First-principles data

Within r2SCAN meta-GGA, NbGe (space group P6_3/mmc, #194) is found to have a (ρλ)_ab of 9.252 10⁻¹⁶ Ω m² and a c-axis resistivity–mean free path product of 5.898 10⁻¹⁶ Ω m².

Within DFT (PBEsol), MgLaCu (space group P4/nmm) is found to have a (ρλ)_ab of 11.69 10⁻¹⁶ Ω m², a c-axis resistivity–mean free path product of 34.60 10⁻¹⁶ Ω m² and an isotropic Poisson ratio (VRH) of 0.373.